ωB97X-D3(BJ) predicts that the TS of the protolysis Ga(C2H5)3(g) + HI(g) → Ga(C2H5)2I(g) + C2H6(g) (on the singlet potential energy surface) has a Ga···C separation in the bond undergoing cleavage of 2.08 angstrom, a Mayer bond order of the scissile gallium–carbon bond of 0.77, a H···I separation in the bond undergoing cleavage of 1.75 angstrom, a Mayer bond order of the scissile hydrogen–iodine bond of 0.67, a length of the developing gallium–iodine bond of 2.93 angstrom and a BO_Mayer(Ga–I) of the forming bond of 0.33. PBE0-D3(BJ) gives gaseous Ga(dmp) (dmp: 3-dimethylaminopropyl) a Ga-C bond length (central atom to ligand) of 2.073 angstrom, a Ga-N bond length (central atom to ligand) of 2.368 angstrom, an intrinsic atomic orbital charge on the central Ga of 0.17 e and a central-atom Ga charge from Bader charge analysis of 0.47 e. ωB97X-D3(BJ) predicts that gaseous GaMe2(OiPr) (name: isopropoxodimethylgallium) has a Ga(center)–C(ligand) distance of 1.963 angstrom, a distance between the gallium and oxygen atoms of 1.798 angstrom, a ∠C–Ga–C of 129 degrees, a min ∠C-Ga-O of 113 degrees and a ∠(C–Ga–O)_max of 118 degrees. ωB97X-D3(BJ) predicts that gaseous Ga(vinyl) (name: vinylgallium) has a Ga(center)–C(ligand) distance of 2.020 angstrom. PBE0-D3(BJ) predicts that gaseous GaMe(NMe2)2 has a Ga-C bond length (central atom to ligand) of 1.949 angstrom, a Ga-N bond length (central atom to ligand) of 1.822 angstrom, an intrinsic atomic orbital charge on the central Ga of 0.91 e and a central-atom Ga charge from Bader charge analysis of 1.52 e. PBE0-D3(BJ) gives gaseous GaMe3(py) (py: pyridine) a Ga-C bond length (central atom to ligand) of 1.984 angstrom, a Ga-N bond length (central atom to ligand) of 2.160 angstrom, an intrinsic atomic orbital charge on the central Ga of 0.83 e and a central-atom Ga charge from Bader charge analysis of 1.38 e. ωB97X-D3(BJ) gives gaseous GaPhCl2 (name: dichloro(phenyl)gallium) a Ga(center)–C(ligand) distance of 1.923 angstrom, a Ga(center)–Cl(ligand) distance of 2.131 angstrom, a θ_C-Ga-Cl of 122 degrees and a ∠Cl–Ga–Cl of 116 degrees. ωB97X-D3(BJ) predicts that gaseous GaMeF⁻ (singlet, anion of: fluoro(methyl)gallium) has a distance between the gallium and carbon atoms of 2.088 angstrom, a distance between the gallium and fluorine atoms of 1.889 angstrom and a θ_C-Ga-F of 95 degrees. PBE0-D3(BJ) gives gaseous Ga(iPr)3 a Ga-C bond length (central atom to ligand) of 1.987 angstrom, an intrinsic atomic orbital charge on the central Ga of 0.83 e and a central-atom Ga charge from Bader charge analysis of 1.26 e. ωB97X-D3(BJ) gives gaseous GaMe(NH2)2 (name: diamido(methyl)gallium) a distance between the gallium and carbon atoms of 1.957 angstrom, a Ga(center)–N(ligand) distance of 1.823 angstrom, a θ_C-Ga-N of 122 degrees and a ∠N–Ga–N of 116 degrees. ωB97X-D3(BJ) predicts that gaseous GaMe2(StBu)⁻ (doublet, anion of: (tert-butanethiolato)dimethylgallium) has a Ga(center)–C(ligand) distance of 2.033 angstrom, a distance between the gallium and sulfur atoms of 2.346 angstrom, a ∠C–Ga–C of 111 degrees, a min ∠C-Ga-S of 102 degrees and a ∠(C–Ga–S)_max of 110 degrees. ωB97X-D3(BJ) predicts that gaseous GaMe3(AsH3) (name: (arsine)trimethylgallium) has a Ga(center)–C(ligand) distance of 1.987 angstrom, a distance between the gallium and arsenic atoms of 2.690 angstrom, a θ_As-Ga-C of 97 degrees and a ∠C–Ga–C of 119 degrees.